DFT results

Q: What does MACE-MPA-0 (machine-learned potential) give for trigonal MnKSbI₆ (No. 149) (remark: without LO-TO splitting)?
A: The top zone-centre optical mode is 157 cm-1.

Task: estimate the EAM (force field) result for rhombohedral Al₄Ag₃ (No. 166) (remark: doubtful: it relaxed to a cell whose proportions differ from the given one's by over 8%; without LO-TO splitting).
Answer: top zone-centre optical mode 281 cm-1

Task: estimate the MACE-MPA-0 (machine-learned potential) result for monoclinic GaIr₂Ti₈ (No. 12) (remark: without LO-TO splitting).
Answer: top zone-centre optical mode 249 cm-1

Q: What does GGA-PBEsol give for hexagonal GaScMg (No. 189) (remark: without LO-TO splitting)?
A: The top zone-centre optical mode is 332 cm-1.

Task: estimate the SevenNet-l3i5 (machine-learned potential) result for rhombohedral AlGa₂Ni₄Y (No. 166) (remark: without LO-TO splitting).
Answer: top zone-centre optical mode 375 cm-1

Task: estimate the GGA-PBEsol result for hexagonal NiMoAs (No. 189) (remark: without LO-TO splitting).
Answer: top zone-centre optical mode 303 cm-1

Q: What does GGA-PBEsol give for MgRhIn2 (Cmcm) (remark: without LO-TO splitting)?
A: The top zone-centre optical mode is 218 cm-1.

Task: estimate the PET-OMat-S (machine-learned potential) result for MgY2Te4 (C2/m) (remark: without LO-TO splitting).
Answer: top zone-centre optical mode 227 cm-1

Task: estimate the DFT-LDA result for YSc4 (I4/m) (remark: without LO-TO splitting).
Answer: top zone-centre optical mode 194 cm-1

Task: estimate the MEAM (force field) result for V5Pd7 (C2/m) (remark: without LO-TO splitting).
Answer: top zone-centre optical mode 261 cm-1

Q: What does PET-OMat-S (machine-learned potential) give for monoclinic NiGeP₃ (No. 9) (remark: without LO-TO splitting)?
A: The top zone-centre optical mode is 462 cm-1.

Task: estimate the GGA-PBEsol result for tetragonal Al₄Cu₂Ir₂Ru (No. 119) (remark: without LO-TO splitting).
Answer: top zone-centre optical mode 333 cm-1

Task: estimate the GGA-PBEsol result for tetragonal TaCaNO₂ (No. 140) (remark: without LO-TO splitting).
Answer: top zone-centre optical mode 922 cm-1

Task: estimate the PET-OMat-S (machine-learned potential) result for rhombohedral CsICl₆ (No. 166) (remark: without LO-TO splitting).
Answer: top zone-centre optical mode 275 cm-1

Q: What does SevenNet-0 (machine-learned potential) give for monoclinic FeRuP₄ (No. 10) (remark: without LO-TO splitting)?
A: The top zone-centre optical mode is 412 cm-1.

Q: What does GGA-PBEsol give for tetragonal PtFeHf₂Sb₂ (No. 122) (remark: without LO-TO splitting)?
A: The top zone-centre optical mode is 263 cm-1.